1. amorphous-phase InGaZnO4, O atom (neighbours Ga at 1.86 Å (which has 4 O), Zn at 1.97 Å (3 O), In at 2.06 Å (5 O); 2.23 Å from the defect) at an O vacancy (charge 0; the missing O was bonded to 2 Ga and 1 Zn; nearest metals In at 2.1 Å, Zn at 2.1 Å, Ga at 2.2 Å, Ga at 2.9 Å and In at 3.2 Å): r2SCAN (remark: such values missed their lab check; a learned potential made the glass) quadrupole coupling C_Q of ¹⁷O 5.71 MHz, field-gradient asymmetry η 0.34